When Rb2SnCl4 in C2/m, no. 12 is calculated with r²SCAN+rVV10, the lowest optical vibration at Γ is -42 cm⁻¹ and the highest vibration at Γ, with the longitudinal shift is 223 cm⁻¹.